| Formula | Space group | System | Functional | Remark | Result |
|---|---|---|---|---|---|
| Heusler GaFe2Cr | No. 225 | - | PBEsol+SOC | doubtful: the run may have ended in a false, metastable or unconverged electronic or spin state | density of states within about 0.2 eV of the Fermi level 1.748 states/eV per atom; largest spin moment on one atom 0.311 μB; largest orbital moment on one atom, in size 0.007 μB |
| ZrSc2Mg | No. 123 | - | HSE06 hybrid DFT | - | density of states within about 0.2 eV of the Fermi level 0.720 states/eV per atom; mean Fermi velocity 3.014 10⁵ m/s |
| Ti2TaHfN4 | No. 25 | in the unit cell of HfZrTi2N4 | HSE06 hybrid DFT | - | density of states within about 0.2 eV of the Fermi level 0.343 states/eV per atom |
| NbCo | P2/m | - | HSE06 hybrid DFT | - | density of states within about 0.2 eV of the Fermi level 0.721 states/eV per atom |
| InIr2Hf | No. 139 | - | HISS | - | density of states within about 0.2 eV of the Fermi level 0.171 states/eV per atom; mean Fermi velocity 11.27 10⁵ m/s |
| HgZn2YMg | No. 119 | - | SCAN | - | density of states within about 0.2 eV of the Fermi level 0.536 states/eV per atom |
| TiNiPd2 | P4/mmm | - | r2SCAN+rVV10 | - | density of states within about 0.2 eV of the Fermi level 0.429 states/eV per atom; mean Fermi velocity 2.324 10⁵ m/s |
| ZnPd2Sc2 | No. 71 | in the unit cell of Sc2Ni2Zn | r2SCAN meta-GGA | - | density of states within about 0.2 eV of the Fermi level 0.573 states/eV per atom; Drude plasma energy (mean over directions) 4.565 eV; resistivity times mean free path, ρλ (mean over directions) 11.99 10⁻¹⁶ Ω m² |
| AlCuTi | No. 129 | in the unit cell of VCuAl | WC | - | density of states within about 0.2 eV of the Fermi level 0.820 states/eV per atom |
| CaPdCuGa | R3m | - | N12-SX | - | density of states within about 0.2 eV of the Fermi level 0.374 states/eV per atom; mean Fermi velocity 8.915 10⁵ m/s |
| ZnCaSi3 | No. 107 | - | r2SCAN meta-GGA | - | density of states within about 0.2 eV of the Fermi level 0.264 states/eV per atom; Drude plasma energy (mean over directions) 6.926 eV; Drude plasma energy (in the basal plane) 8.287 eV; resistivity times mean free path, ρλ (mean over directions) 11.96 10⁻¹⁶ Ω m²; resistivity times mean free path, ρλ (in the basal plane) 8.590 10⁻¹⁶ Ω m² |
| CaTi2Ir2 | I4/mmm | at 7.5 GPa | HSE06 hybrid DFT | - | density of states within about 0.2 eV of the Fermi level 0.553 states/eV per atom |
| Ru4Sr2Ge2AsP | No. 38 | -1% (100) biaxial strain | r2SCAN meta-GGA | - | density of states within about 0.2 eV of the Fermi level 0.424 states/eV per atom; energy relative to the unstrained cell 2.337 meV/atom; mean in-plane stress, positive in tension -2.027 GPa |
| MoZrSeTe3 | No. 156 | - | v2-sregTM | - | density of states within about 0.2 eV of the Fermi level 0.279 states/eV per atom |
| NaCl-type ScSe | - | - | WC | - | density of states within about 0.2 eV of the Fermi level 0.630 states/eV per atom; mean Fermi velocity 6.372 10⁵ m/s |
| eta-Sn4Au | No. 68 | uniaxial strain ε = +1.6% along [001] | GGA-PBEsol | - | density of states within about 0.2 eV of the Fermi level 0.451 states/eV per atom; energy relative to the unstrained cell 1.133 meV/atom; uniaxial stress, positive in tension 0.963 GPa |